First-principles data

When substitutional nitrogen (N_O) near the interface in an amorphous Al₂O₃-on-In₃GaZn₂O₈ stack, both layers amorphous (a-In₃GaZn₂O₈ side, 6.9 Å from interface 1, local coordination 1 Ga + 1 In + 2 Zn) is calculated with TASK (remark: one site in one model; the glass itself may hold the carrier; includes a wider rearrangement of the stack; not converged with the cell's size; the same calculation in HSE06 missed its lab check), the +5/+3 CTL referenced to the VBM of amorphous In₃GaZn₂O₈ is 0.47 eV and the +3/-1 CTL referenced to the VBM of amorphous In₃GaZn₂O₈ is 0.76 eV.

We ran HISS on substitutional magnesium (Mg_In) near the interface in an amorphous HfO₂-on-In₃GaZn₂O₈ stack, both layers amorphous (depth in a-In₃GaZn₂O₈ = 3.2 Å, relative to interface 1) (remark: one site in one model; a metastable level in HSE06; involves a charge at which the stack's own anions bond to each other; the same calculation in HSE06 missed its lab check) and found that its +1/0 CTL referenced to the VBM of amorphous In₃GaZn₂O₈ is 2.05 eV.